Simulation summary

Task: estimate the r²SCAN+rVV10 result for one Cd atom on substrate-free monolayer 1H-MoTe₂ with an isolated O_Te point defect in the top Te sublayer (at the top of the penetration barrier).
Answer: energy penalty for distorting the sheet 3.71 eV

Task: estimate the r²SCAN+rVV10 result for one Se atom on free-standing graphene with a single C vacancy whose 3 rim atoms are replaced by N (permeation TS) (remark: bonds of the sheet break open).
Answer: ΔE_def of the membrane 5.79 eV and net magnetic moment 1 Bohr magnetons